HSE06 on r²SCAN+rVV10 geometries run on SnGeSeTe monolayer of the SnS structure type whose top side carries Ge and Se and whose bottom side carries Sn and Te, structure relaxed starting from a polar configuration (remark: not checked against measurements; another form is lower than the polar one) finished: calculated bandgap = 1.2 eV
r²SCAN+rVV10 run on bare InP(110) following iodine adsorption, 8.2 × 10¹⁴ cm⁻² I added, periodic surface cell, 1.47 nm² in area (remark: a rebuilt layer, which a real surface needn't reach; from a provisional projection) finished: mean ICOHP for I-In pairs where the added I binds to 1 In = -4.96 eV, average I–In ICOBI of added I atoms coordinated to 1 In = 0.93
r2SCAN run on HfO2 with the antipolar Pbca structure, +3% biaxial strain relative to the polar phase's (101) plane, lowest-energy orientation for this phase (remark: not checked against measurements) finished: energy relative to the polar orthorhombic Pca2_1 film = -1.8 meV per formula unit
ωB97M-V//ωB97X-D3(BJ) run on gas-phase ligand exchange Rh(Me-amd)(CO)2 + SiH3N(CH3)2 → Rh(N(CH3)2)(CO)2 + SiH3N(C(CH3)(NCH3))(CH3), Me-amd: N,N'-dimethylacetamidinate finished: Eckart tunneling coefficient of the highest-lying transition state at 100 °C = 1, Eckart tunneling coefficient of the highest-lying transition state at 200 °C = 1, Eckart tunneling coefficient of the highest-lying transition state at 300 °C = 1, Eckart tunneling coefficient of the highest-lying transition state at 400 °C = 1
PBEsol ΔSCF on HSE06 geometries run on GeO2 on Ge(001), mean line of the regular Ge atoms inside the Ge in a stack (remark: one small model of the interface) finished: difference of the Ge 2p binding energy from that of gaseous GeH4 (the solid's counted from the valence band maximum of Ge, and the gas's from the vacuum level) = -7.22 eV
DD-PBE0 on HSE06 geometries run on zinc-blende gallium(III) phosphide (No. 216), tellurium dopant on a phosphorus site adjacent to an oxygen dopant on a phosphorus site, charge +1, spin 1/2, about C1 symmetry, nucleus: Ga with 3 P at 2.36 to 2.37 Å, with the most spin (remark: this charge is never the stable one; the isotropic part lacks core polarization) finished: ⁶⁹Ga isotropic hyperfine coupling = 1453 MHz, ⁶⁹Ga anisotropic hyperfine parameter b (A∥ = a + 2b) = 74.3 MHz
r2SCAN run on beta-gallia (No. 12), interstitial oxygen, total spin moment of 1 μB in the +1 charge state and 0 μB in the 0 charge state (remark: such values missed their lab check) finished: effective vibrational quantum ħΩ at charge +1 along the generalized coordinate Q between charge states +1 and 0 = 27 meV, Franck–Condon shift dFC in charge state 0, from the geometry of charge state +1 = 1.51 eV, electron–phonon coupling strength (Huang–Rhys factor) in charge state 0, from the geometry of charge state +1 = 37, effective vibrational quantum ħΩ at charge 0 along the generalized coordinate Q between charge states +1 and 0 = 37 meV, photoluminescence linewidth at 0 K for recombination of a conduction-band electron with the defect in charge state +1 = 0.57 eV
harmonic transition-state theory on rev-vdW-DF2 run on reaction Hf(MeCp)(NH)* → Hf(MeCp)N* + H* on Hf/N-terminated HfN(100) (remark: this method missed its lab check on barriers; the barrier may be too low, as DFT didn't follow the whole path) finished: log10 of the rate constant of the forward reaction in s⁻¹ at 200 °C = 3.1, log10 of the rate constant of the forward reaction in s⁻¹ at 300 °C = 4.8, log10 of the rate constant of the forward reaction in s⁻¹ at 400 °C = 5.9, log10 of the reverse rate coefficient in s⁻¹ per surface site at 300 °C, for unit coverages of the reacting species = 8.5
r2SCAN run on Nb at the Σ3 (112)[1-10] symmetric tilt grain boundary in fcc Ir, substituting for Ir 3.7 Å from the boundary plane, one solute atom per 0.72 nm² (remark: this method missed its lab check) finished: solute binding energy relative to a substitutional site in bulk Ir, negative if bound = 0.16 eV
HISS run on H interstitial near the Al2SiO5/GaN(0001) interface, 3.9 Å into the GaN from interface 1, the Ga face, (0001), of GaN against Al2SiO5, bonded to 1 N at charge +1, bonded to 3 Ga at charge -1, Fermi level at the VBM of GaN, against H2 molecules (remark: one site in one model; its depth differs with its charge; not checked against measurements) finished: ΔEf, charge state -1 = 5.49 eV
binary-encounter-Bethe (BEB) theory on G0W0 levels//ωB97X-D3(BJ) run on gaseous Ta(OEt)4, name: tetraethoxotantalum (remark: not checked against measurements) finished: kiz (Maxwellian, Te = 2 eV) = 1.3e-15 m³/s, kiz (Maxwellian, Te = 3 eV) = 8.4e-15 m³/s, kiz (Maxwellian, Te = 5 eV) = 4.9e-14 m³/s, kiz (Maxwellian, Te = 10 eV) = 2.5e-13 m³/s
DD-PBE0 on HSE06 geometries run on alpha-Al2O3 (R-3c), Ca on Al's site next to interstitial Cu, charge -1, spin 1/2, about C3 symmetry, nucleus: O with 4 Al at 1.83 to 2.02 Å, 4.82 Å from the atom with the most spin, mean of 3 alike (remark: this charge is never the stable one) finished: ¹⁷O A_iso = -4.65 MHz, A_dip(¹⁷O) (A∥ = A_iso + 2A_dip) = -0.30 MHz, ¹⁷O quadrupolar coupling constant CQ = 2.13 MHz, ∫(ρ↑ − ρ↓) dV over the atom's Voronoi cell = 0.002 electrons
PBE0-D3(BJ) on r²SCAN+rVV10 geometries run on vitreous SrTiO3, reaction Ti-O + HF → Ti-F + H-O of one molecule with one Ti-O bond, one site chosen for a low-lying TS, bond length 1.79 Å, attacked Ti neighbors: 5 O, leaving O neighbors: 2 Ti + 1 Sr, angles to the bond: 106°, 157° (remark: a learned potential made the glass; the molecule falls apart with no barrier; the attacked bond doesn't fully break) finished: calculated supercell band gap at Γ in the product state = 5.66 eV
r²SCAN+rVV10 run on amorphous GeSe2, reaction Se-Se + H2 → Se-H + H-Se of one molecule with one Se-Se bond, at one 2.31 Å bond picked for a low transition state and for a low product, with the attacked Se bonded to 1 Se and 1 Ge, and the leaving Se to 1 Se and 1 Ge at an angle of 100° to the bond (remark: a learned potential made the glass; other bonds change too; the highest of 2 saddles; a higher saddle may lie on the way) finished: ZPE of the transition state minus that of the free gas and the empty glass = 0.07 eV
rev-vdW-DF2 run on substitutional Zn at the Zr site 4.6 Å below the Si-terminated ZrSi2(021) surface, axes c < a < b, Zn relaxes off the site (remark: this method missed its lab check on pure metals) finished: reaction energy ΔE for host + Zn(s) → Zn-substituted host + Zr(s) = 4.01 eV
LC-ωPBE-D3(BJ)/SMD//B3LYP-D4 run on Si-N cleavage reaction in the SiN_x wet etch by aqueous HF (model cluster Si(NHSiH3)2(NH2)-NHSiH3), associative pathway, 3 additional explicit waters, etchant concentration 1 mol/L (remark: this method missed its lab check; probably overstates the barrier, as another protonated group would leave first; ωB97M-V's Si-N barriers are far below those from measured etch rates) finished: log10 of the per-bond transition state theory rate in s⁻¹ at 25 °C in 1 M etchant = 0.7